Formula  Space group  Functional  Remark  ΔE vs. P4/mmm order [meV per atom]
C<sub>2</sub>HfNb  R-3m  MACE-MPA-0 (machine-learned potential)  -  -12.37
CaMgO<sub>2</sub>  Fd-3m  rigid-ion Morse (force field)  -  -79.86
N<sub>4</sub>NbZr<sub>3</sub>  Imma  MACE-MPA-0 (machine-learned potential)  -  -0.467
CoNi<sub>3</sub>Si<sub>8</sub>  Imma  GFN1-xTB (tight binding)  -  -9.546
N<sub>2</sub>NbZr  Fd-3m  r²SCAN  doubtful  -24.42
Hf2TaNbC4  I4/mmm  MS2  doubtful: it includes the strain energy of another functional's geometry  5.912
ordered LiBr<sub>0.5</sub>Cl<sub>0.5</sub>  R-3m  PET-MAD-S 1.6+D3(BJ) (machine-learned potential)  -  -6.941
ordered Al<sub>0.5</sub>In<sub>0.5</sub>  Imma  GGA-PBE  doubtful  7.189
IrNi  Fd-3m  LDA  doubtful: it includes the strain energy of another functional's geometry  21.70